Formula, System, Functional, Remark, "lg of the substrate-to-substrate uptake rate ratio, W(110) divided by SiO2, T = 150 °C", "lg of the substrate-to-substrate uptake rate ratio, W(110) divided by SiO2, T = 250 °C"
bare W(110) as against amorphous SiO2 with 4.1 × 10¹⁴ OH/cm², "initial uptake of triethylaluminium after the inhibitor (dimethylamino)trimethylsilane (100 Pa; a full layer wherever it stays), precursor at 10 Pa", transition-state theory on optB88-vdW//r2SCAN+rVV10 (no better than guessing on published processes), "r2SCAN+rVV10 missed its lab check on sticking probabilities; first steps on ideal surfaces, not a film's selectivity; one patch of a glass that a learned potential made; the slab has a lower form; this approach missed its lab check on selectivity; uptake on SiO2 may be too high; uptake on W(110) is rough", 11.7, 9.9